First-principles data

## Zr4SeS (C2/m)
DFT (r2SCAN) results
volume: 21.2 Å³ per atom

## Cs2TaBr6 (P-3m1)
MS0 results
volume: 36.2 Å³ per atom

## BaMo3Se3 (P6_3/m)
PET-MAD-S 1.6 (machine-learned potential) results
volume: 22.9 Å³ per atom

## Cs2OsCl6 (Fm-3m)
MACE-MPA-0 (machine-learned potential) results
volume: 33.3 Å³ per atom